First-principles data

silicon (100)-(2×1) surface, dimer dangling bonds each saturated by one H, reaction Si-H* + Hf(MeCp)2Me(OMe) → Si-Hf(MeCp)2(OMe)* + CH4 (ligand exchange on a hydrogen-ended surface), 1.18 nm² cell | HSE06-D3(BJ)//r2SCAN+rVV10 (remark: not checked against measurements; includes a rearrangement after desorption) | ΔE_des of the gaseous product -0.46 eV
isolated neutral P–Y atom pair, lowest electronic state found, head-on collision, by centre-of-mass energy | scalar-relativistic LDA (remark: not checked against measurements) | r_min at 1 eV 1.751 Å | r_min at 3 eV 1.680 Å | r_min at 10 eV 1.520 Å | r_min at 30 eV 1.297 Å | r_min at 100 eV 1.030 Å | r_min at 300 eV 0.766 Å
bare TiN(100), surface Ti atom (bonded to 5 N, and to Si of the adsorbate; 0.1 Å below the adsorbate-free surface's top heavy atom) beside reacted Si(nPr)Cl3 (split into C3H7Cl2Si (on Ti) and Cl (on Ti)), coverage 0.86 per nm² | r2SCAN ΔSCF on r2SCAN+rVV10 geometries (remark: its lab check passed, but had no case like this; its calibration, in a metal, may not carry over; other products may be lower) | binding energy Eb of the titanium 2p3/2 level with respect to the Fermi energy after calibration to one experimental line 454.74 eV
amorphous InGaZnO4 of low density (5.53 g/cm³), Zn atom (bonded to 5 O; 2.91 Å from the defect) at interstitial H (charge -1; as a hydroxyl; nearest metals Zn at 2.3 Å, In at 2.6 Å, Zn at 2.9 Å, In at 2.9 Å and Ga at 2.9 Å) | r²SCAN (remark: such values missed their lab check; a learned potential made the glass; metals trap two of the electrons, and in HSE06 such forms are almost never as stable as charge +1) | C_Q (e²qQ/h) of ⁶⁷Zn 8.5 MHz | quadrupolar asymmetry 0.54
Ta (Im-3m), hop of a single Cu impurity into an adjacent Ta vacancy, 2.86 Å jump with fractional vector 0.5, 0.5, 0.5 | LAK + a wind-force scattering model (remark: the same calculation in r2SCAN missed its lab check; its sign is often wrong in transition metals) | wind effective valence times resistivity, K, with the current parallel to the atomic jump (negative sign for a wind force along the electron flow) 41 uOhm cm
the gas-phase dissociation TiCl(OH)⁺ → TiCl⁺ + OH | ωB97M-V//ωB97X-D3(BJ) (remark: not checked against measurements) | ΔE_diss(0 K) 4.73 eV
Co (Fm-3m), vanadium (V, which isn't a vacancy) on Co's site | RPBE (remark: this method missed its lab check) | defect relaxation volume 1.2 Å3 | strain derivative of the formation energy under tensile biaxial strain in the (111) plane -20 meV/% | slope of defect formation energy vs. axial tensile strain, uniaxial stress in the [100] direction -4 meV/%
platinum at the coincidence-lattice interface of copper (111) with the nitrogen-terminated (111) face of TiN, substituting on the most compressed Cu site, one solute atom per 0.66 nm², matched at 4:3 surface cells, rotated by 30°, TiN strained by -2.4% and -2.4% | r²SCAN (remark: not checked against measurements; an idealized interface, with no sites tried inside the TiN) | ΔE_seg (bulk Cu substitutional reference, negative = exothermic segregation) 0.66 eV
bond-switching model of amorphous SiO2 at normal density, one CO2 molecule, at one cell's bottleneck, in a ring of 8 Si and 8 O atoms, centred 2.42 Å from the nearest atom of the undisturbed glass, closest contact O to O 2.63 Å | transition-state theory on r2SCAN+rVV10 (remark: not checked against measurements; the glass is a bond-switching model; may hold only below about 10^4 Pa; uncertain by an order of magnitude or more; a real film may be far more permeable) | log10 permeability coefficient (mol m⁻¹ s⁻¹ Pa⁻¹) for that cell at 25 °C, dilute gas -17.4
thermal Mo ALD on Mo(110) with molybdocene dihydride pulsed first and N2H4 second, doses: 10 Pa for 2 s then 100 Pa for 10 s, with 5 s purges | a mean-field microkinetic model on optB88-vdW//rev-vdW-DF2 (worse than guessing on published processes) (remark: this model missed its lab check; the model has no sink for the precursor's carbon, so any that stays limits growth; saturation is unsure, as dense layers rebuild the surface; no growth of Mo, with solid C favoured; that may be false, as this functional puts deposition too far uphill; not yet steady) | net growth per cycle of molybdenum at a deposition temperature of 100 °C 0.00 atoms/nm²
decomposition of C2H5* to C2H4* + H* over Al/Ni-terminated NiAl(110) in the presence of coadsorbed CN (4.3 nm⁻²), 0.94 nm² cell | rev-vdW-DF2 (remark: the search may have missed a lower arrangement of the layer) | carbon-hydrogen distance in the activated complex (bond being broken) 1.52 Å | TS imaginary mode frequency with a frozen slab (absolute value) 878 1/cm | net Bader charge on the adsorbate in the activated complex -0.30 e | zero-point energy correction to the forward activation energy -0.13 eV
polar o-HfO2 with 25% of the cations replaced by Zr, stress-free, one quasi-random Hf24Zr8O64 cell | r2SCAN+rVV10 | cell parameter a 5.241 Å | cell parameter b 5.029 Å | unit-cell parameter c 5.053 Å
cluster of 3 Au atoms on the bare ZrN(100) surface, lowest form found, unreacted with the surface | r2SCAN+rVV10 (remark: this method missed its lab check) | cluster binding energy per atom vs. separated adatoms on the surface (positive = bound) 0.06 eV | ΔE per atom relative to bulk metal 0.25 eV | binding energy per atom relative to free atoms (positive = bound) 3.57 eV
hydroxylated monoclinic HfO2(-111), with 2.3 terminal OH and 2.3 bridging OH per nm², reaction O-Hf(C5H5)(NMe2)2* + O → O-Hf(C5H5)(NMe2)(NMeCH2)* + OH (hydrogen abstraction by a radical; following O-H* + HfCp(NMe2)3 → O-Hf(C5H5)(NMe2)2* + HNMe2; the grafted Hf is bonded to two O of the surface), 1.31 nm² cell | ωB97M-V//r2SCAN+rVV10 (remark: not checked against measurements) | E(separated products) − E(separated reactants) -0.73 eV
Al3Sc (Pm-3m), Ti impurity, rich limits set by the pure elements or spontaneous vacancies, ignoring other compounds | PBEsol on r2SCAN geometries (remark: the same calculation in r2SCAN missed its lab check; this route is in doubt) | activation energy for Al-vacancy-mediated diffusion at equilibrium under Al-rich conditions, referenced to the most stable site 4.95 eV | equilibrium activation energy Q for diffusion via Al vacancies in the Sc-rich limit, measured from its lowest-energy site 2.08 eV
amorphous In-Ga-Zn-O (In:Ga:Zn = 2:1:2), O atom (neighbours Zn at 1.95 Å (which has 4 O), In at 2.09 Å (6 O), In at 2.20 Å (6 O)), defect-free, quenched sample 3, 1 eV broadening, energy scale calibrated to ZnO's measured peak | LAK with a full core hole on r2SCAN geometries (remark: not checked against measurements; a learned potential made the glass) | O K-edge absorption cross section at the 1st of 4 peaks 0.96 Mb | O K-edge XANES peak height (absolute cross section, 2nd of 4 peaks) 0.73 Mb | σ_peak (O K-edge XAS, peak 3 of 4) 0.56 Mb | O K-edge XAS intensity at the top of peak 4 of 4 (as a cross section) 0.65 Mb